Computed values

Within optPBE-vdW, In substituting for Al in Al3NiTa2 [R-3m] (1 out of 12) is found to have a DOS near EF (about ±0.4 eV) of 0.574 states/eV per atom. GaRh3CaGe [P-6m2] was studied in HSE06, where its DOS near EF (about ±0.4 eV) equals 0.342 states/eV per atom. A neutral interstitial H atom in TaTi4C4 [I4/m] (supercell of 36 atoms) was studied in HSE03, where its DOS near EF (about ±0.4 eV) equals 0.303 states/eV per atom. Within LDA, a neutral interstitial H atom in InCa6O8 [Fm-3m] (supercell of 30 atoms) is found to have a DOS near EF (about ±0.4 eV) of 0.467 states/eV per atom. Within r2SCAN, L12 Rh3Ti is found to have a DOS near EF (about ±0.4 eV) of 0.852 states/eV per atom. Within PBEsol, Bi2EuCa3Sb4 [Cm] is found to have a DOS near EF (about ±0.4 eV) of 0.972 states/eV per atom, a spin polarization near EF of 58.01 %, a highest spin moment of any atom of 6.519 μ_B and an E_mix (ref. Ca2BiSb2 and Eu2BiSb2, both Immm) of 0.354 meV/atom. Within PBEsol, W substituting for Fe (site 5 of 7) in NiPt2Co2Fe11 [Pmm2] (1 out of 22) (remark: doubtful: it relaxed to a cell whose proportions differ from the given one's by over 8%) is found to have a DOS near EF (about ±0.4 eV) of 0.935 states/eV per atom, a spin polarization near EF of -37.54 %, a cell spin magnetic moment of 61.69 μ_B and a highest spin moment of any atom of 2.736 μ_B. Within LDA, neutral Cu on the Zr site in GaCuZrGe [P4/nmm] (supercell of 32 atoms) is found to have a DOS near EF (about ±0.4 eV) of 0.478 states/eV per atom. Within r2SCAN+SOC, Cu3AsS4 [I-42m] is found to have a DOS near EF (about ±0.4 eV) of 0.179 states/eV per atom. Within HSE06, a neutral vacancy on the Au sublattice (next to 3 Ba and 6 Mg) in Au4Mg4Ba3 [Immm] (supercell of 33 atoms) is found to have a DOS near EF (about ±0.4 eV) of 0.501 states/eV per atom. Within r2SCAN, MgSc4C2S [P-6m2] is found to have a DOS near EF (about ±0.4 eV) of 0.462 states/eV per atom. Neutral Mg on the Si site in CuY3Mg3Si2 [P-62m] (supercell of 27 atoms) was studied in HSE06, where its DOS near EF (about ±0.4 eV) equals 0.340 states/eV per atom. Within HSE12s+SOC, a neutral interstitial Xe atom in YSr2S3 [P-3m1] (supercell of 24 atoms) is found to have a DOS near EF (about ±0.4 eV) of 0.218 states/eV per atom. ZnPtSrBa [R3m] was studied in AM05, where its DOS near EF (about ±0.4 eV) equals 0.592 states/eV per atom. Within SG4, CuPd3Mg4 [C2/m] is found to have a DOS near EF (about ±0.4 eV) of 0.368 states/eV per atom. CuSbSnS4 [Imma] was studied in HSE06, where its DOS near EF (about ±0.4 eV) equals 0.140 states/eV per atom. Within PBEsol, S substituting for Br in K2RuBr6 [Fm-3m] (1 in 24) is found to have a DOS near EF (about ±0.4 eV) of 0.455 states/eV per atom, a spin polarization near EF of -51.90 %, a cell spin magnetic moment of 5 μ_B and a highest spin moment of any atom of 1.271 μ_B. Within HSE06, P substituting for C (next to 3 Mo and 3 Ti) in Ti2MoC2Si [P-6m2] (1 in 16) is found to have a DOS near EF (about ±0.4 eV) of 0.294 states/eV per atom. Within LDA, a neutral vacancy on the Co sublattice in Al3Co [P4_2/mnm] (supercell of 32 atoms) is found to have a DOS near EF (about ±0.4 eV) of 0.305 states/eV per atom. Within optB86b-vdW, Ta6RhPt5 [Immm] is found to have a DOS near EF (about ±0.4 eV) of 0.602 states/eV per atom. Within PBEsol, neutral Ag on the Ti site (next to 4 Ag and 8 Ti) in AgAuTi4 [P4/mmm] (supercell of 24 atoms) is found to have a DOS near EF (about ±0.4 eV) of 0.829 states/eV per atom. Within HSE06, Au substituting for W in WAs2 [C2/m] (1 out of 12) is found to have a DOS near EF (about ±0.4 eV) of 0.325 states/eV per atom. Zr substituting for Ta in TaNbMnB4 [Imm2] (1 in 5) was studied in r2SCAN, where its DOS near EF (about ±0.4 eV) equals 0.230 states/eV per atom, its spin polarization near EF equals -6.05 %, its cell spin magnetic moment equals 12.91 μ_B and its highest spin moment of any atom equals 2.809 μ_B. Co substituting for Ge in A15 Mo3Ge (25% Co-doped) was studied in PBEsol, where its DOS near EF (about ±0.4 eV) equals 0.684 states/eV per atom, its spin polarization near EF equals -13.63 %, its cell spin magnetic moment equals 0.979 μ_B and its highest spin moment of any atom equals 0.881 μ_B. AlAuNb [I4mm] was studied in HISS, where its DOS near EF (about ±0.4 eV) equals 0.378 states/eV per atom. A neutral Ti-on-Al antisite in Ti6Al2N [P-3m1] (27-atom cell) was studied in HSE06, where its DOS near EF (about ±0.4 eV) equals 0.603 states/eV per atom. Sr3Mg2Zn7 [C2/m] was studied in HSEsol, where its DOS near EF (about ±0.4 eV) equals 0.429 states/eV per atom. Within BEEF-vdW, Pt substituting for Ni in L12 FeNi3 [Pm-3m] (1 out of 24) is found to have a DOS near EF (about ±0.4 eV) of 0.875 states/eV per atom, a spin polarization near EF of -63.29 %, a cell spin magnetic moment of 37.45 μ_B and a highest spin moment of any atom of 2.873 μ_B. Al5InN4P2 [Cm] was studied in HSE12, where its DOS near EF (about ±0.4 eV) equals 0.018 states/eV per atom. W2Sb3 [C2/m] was studied in SOGGA, where its DOS near EF (about ±0.4 eV) equals 0.486 states/eV per atom. A neutral vacancy on the Pd sublattice (10-fold site) in ZnPd7As2Te2 [I4/mmm] (supercell of 24 atoms) was studied in PBEsol, where its DOS near EF (about ±0.4 eV) equals 0.426 states/eV per atom. Pd5Ni7Ti2Sc2 [I-42m] was studied in vdW-DF3-opt1, where its DOS near EF (about ±0.4 eV) equals 0.764 states/eV per atom.